In₂Ir in Fddd, orthorhombic, ε_biax = -1.5% in the (001) plane
functional: HSE06 hybrid DFT
atomic volume: 19.5 Å³/atom

Hg₃S₂Se₄Zn₃ in Cm, monoclinic
functional: Stillinger-Weber (force field)
lowest zone-center optical phonon frequency (negative if imaginary): 50.11 cm⁻¹

AlGa₃NSb₃ in R3m, rhombohedral
functional: DFT-LDA
DOS near EF (about ±0.2 eV): 0.167 states/eV per atom

Ag₃HfZr₂ in I4/mmm, tetragonal
functional: DFT (PBEsol)
atomic volume: 18.8 Å³/atom

Cu₂FeRh in P4/mmm, tetragonal
functional: DFT (PBEsol)
remark: without LO-TO splitting
highest phonon wavenumber at q = 0 (without LO–TO splitting): 256 cm⁻¹

Ta3Cr3Ge2 in R32
functional: PET-OMat-S (machine-learned potential)
B0: 178 GPa

zirconium(IV) sulfide (ZrS₂) in P-6m2, hexagonal
functional: rev-vdW-DF2
median ħω of optical transitions: 3.647 eV

O₆ReSrTe in P312, trigonal
functional: MS-PBEl
atomic volume: 15.3 Å³/atom

Mg2Zn4Se5S in P1
functional: HSE06 hybrid DFT
calculated minimum direct energy gap: 2.681 eV
hole eff. mass (directional harmonic avg.): 0.383 m_0

Co₂La₆Pt in P-31m, trigonal
functional: SevenNet-0 (machine-learned potential)
remark: doubtful: it relaxed to a cell whose proportions differ from the given one's by over 8%
E_f: -0.29 eV per atom

HP-clinoenstatite magnesium metasilicate, sheared by +1.8% between the [001] and [010] axes
functional: DFT (PBEsol)
energy difference ΔE with respect to the unstrained lattice: 0.951 meV per atom
shearing stress: 1.659 GPa

W4S3Se5 in Pm, -1.6% biaxial strain in the (001) plane
functional: r2SCAN+D3(BJ)
hole eff. mass (directional harmonic avg.): 0.830 m_0
energy difference ΔE with respect to the unstrained lattice: 8.742 meV per atom
mean in-plane stress (negative in compression): -4.513 GPa

CaO₆Sn₂Sr in P4/mmm, tetragonal
functional: DFT (PBEsol)
optical reflectance for 589 nm light: 13.77 %
refractive index n (λ = 589 nm): 2.180
k at 589 nm: 0.001
refractive index n (λ = 193 nm): 2.432
k at 193 nm: 1.255

A15 IrTi₃
functional: DFT (PBEsol)
DOS near EF (about ±0.2 eV): 1.344 states/eV per atom

Cs2InH5 in P4/mmm, -1% uniaxial strain along [110]
functional: DFT (PBEsol)
atomic volume: 20.8 Å³/atom

Ba3Be3As2PH3 in R3, +2.4% biaxial strain in the (10-10) plane, other dimensions held
functional: PET-OMAD-S (machine-learned potential)
energy difference ΔE with respect to the unstrained lattice: 8.074 meV per atom
mean in-plane stress (negative in compression): 2.897 GPa

B2 plutonium telluride
functional: r2SCAN meta-GGA
total magnetic moment per atom: 3.00 Bohr magnetons per atom

AlN₄Sc₂Y in P4mm, tetragonal
functional: HSE06 hybrid DFT
E_f: -1.67 eV per atom

Cu₂Mg₃P₄Zn₂ in P-3m1, trigonal, [11-20] axis strained uniaxially by -2.4%
functional: PET-MAD-S 1.6 (machine-learned potential)
energy difference ΔE with respect to the unstrained lattice: 3.772 meV per atom
uniaxial stress σ (positive in tension): -3.123 GPa

Pb₂Se₃Sn₂Te in P4mm, tetragonal
functional: r2SCAN meta-GGA
E_f: -0.47 eV per atom

MoN₄Na₂Si in I-4, tetragonal, ε_biax = +1.5% in the (001) plane
functional: HSE06 hybrid DFT
atomic volume: 13.7 Å³/atom

CdHg₃Mg₄S₂Se₆ in Cm, monoclinic
functional: N12-SX
calculated minimum direct energy gap: 1.180 eV

Co₂Cu₃Ta₃ in P-62m, hexagonal
functional: DFT (PBEsol)
DOS near EF (about ±0.2 eV): 0.626 states/eV per atom

Ge₂NZr₆ in P-31m, trigonal, ε_biax = +2% in the (11-20) plane
functional: MS-B86bl
DOS near EF (about ±0.2 eV): 0.834 states/eV per atom